DFT results

LaMnO₆Sb [P312], under biaxial strain of +2% in the (0001) plane / PBEsol+DMFT / highest long-lived on-site d-electron moment in the paramagnetic (PM) phase: 2.991 Bohr magnetons / largest instantaneous d-shell moment m_inst: 3.189 Bohr magnetons
AgHf [P4/nmm], applied [100]–[001] shear of +0.75% / r2SCAN meta-GGA / electronic density of states near the Fermi level (within about 0.2 eV): 0.524 states/eV per atom / mean Fermi speed: 4.779 10⁵ m/s / ΔE vs. the undeformed cell: 0.263 meV/atom / shearing stress (τ): 0.567 GPa
Ga₂O₆SiZn [P6̄m2], at a pressure of 2 GPa / r2SCAN+D3(BJ) / ΔV/V0: -1.742 %
NaScTe2 [R-3m] / MACE-MPA-0 (machine-learned potential) / atomic volume: 29 Å³/atom
AgAu₂FrK₂Sb₂ [C2/m] / r2SCAN meta-GGA (remark: doubtful) / mh* (harmonic average over directions): 0.422 mₑ
PbPdSe2O6 [C2/c], on the lattice of BaPdSe2O6 / HSE06 hybrid DFT / computed Eg: 3.1 eV
PtNi3O6 [R3] / r2SCAN+rVV10 (remark: not the ground state) / maximum site-projected spin moment: 1.566 Bohr magnetons
CuHf [Pm-3m] / DFT (PBEsol) (remark: without LO-TO splitting) / ω_max(Γ): 149 cm^-1
rhombohedral AlBiO₃, under biaxial strain of -1% in the (101̄0) plane / evGW0@PBEsol / computed minimum direct energy gap: 3.949 eV
Cd₃V [Pm3̄m] / DFT (PBEsol) (remark: not the ground state; doubtful: the run may have ended in a false, metastable or unconverged electronic or spin state) / orbital magnetic moment of the most magnetic element: -0.075 Bohr magnetons
Bi₂O₆Sr [P3̄1m], +2% [112̄0] uniaxial strain / HSE06 hybrid DFT / computed minimum direct energy gap: 2.738 eV / median energy of optical transitions: 8.577 eV
Al₂SSe₂ [Cc], +1% [001] uniaxial strain / DFT (PBEsol) / computed minimum direct energy gap: 2.510 eV
Ag₂MnO₆Se [R3], keeping the Ag₂MnTeO₆ lattice / PBE0-1/3 / computed Eg: 3.3 eV
InAl4As4Sb [R3m], +0.5% biaxial strain in the (0001) plane / SCAN / mh* (harmonic average over directions): 0.245 mₑ
CoFeMn₂N₄ [I4̄] / DFT (PBEsol) / atomic volume: 9 Å³/atom
Ac2HfN2Se2 [I4/mmm] / revTPSS / formation energy: -1.9 eV per atom